Crystal	Space group	System	Method	Remark	Result
Pb2CdSnSe4	R-3m	-	r2SCAN	-	me* 0.15 mₑ
La3CuSnSe7	P63	-3% uniaxial strain along [11-20]	RS-DDH	-	computed min. direct gap 2.070 eV
Ga3AlBAs5	R3m	same cell size and shape as Ga3AlBP5	PBEsol	without LO-TO splitting	highest phonon wavenumber at q = 0 (without LO–TO splitting) 681 cm-1
Zr4Sc2C3	C2/m	-	HSE06	-	computed electronic band gap 0.0 eV
WMoS4	P-6m2	(0001) plane strained biaxially by +1.5%	r2SCAN+D3(BJ)	-	E_strain 7.143 meV/atom; average in-plane normal stress (+ tensile, − compressive) 4.304 GPa
SrSc2HfO6	P-3m1	-	PET-OMAD-S (machine-learned potential)	-	elastic tensor component C44 50.14 GPa; Voigt-Reuss-Hill Poisson ratio ν_VRH 0.340; longitudinal wave velocity of the polycrystalline aggregate 6.227 km/s; vt (polycrystal) 3.063 km/s; Debye temperature ΘD from the average sound velocity 431.9 K
CoAg5	Cmmm	-	r2SCAN	not the ground state	density of states within about 0.2 eV of the Fermi energy 0.287 states/eV per atom; spin polarisation in the vicinity of the Fermi level -9.34 %; max. atomic spin moment ms 2.023 μB
CdInBiSe	R3m	-	PBEsol	-	mean atomic volume 33 Å³/atom
SbGaS3	R3c	-	LDA	-	mean atomic volume 21 Å³/atom
ZrCo3Si2	P6/mmm	-	PET-OMat-S (machine-learned potential)	without LO-TO splitting	highest phonon wavenumber at q = 0 (without LO–TO splitting) 475 cm-1
Rh3AgGa2	P2/m	-	HISS	-	density of states within about 0.2 eV of the Fermi energy 0.317 states/eV per atom
BaLaNiO4	I4mm	-	optB88-vdW	doubtful: it includes the strain energy of another functional's geometry	enthalpy of formation -2.6 eV per atom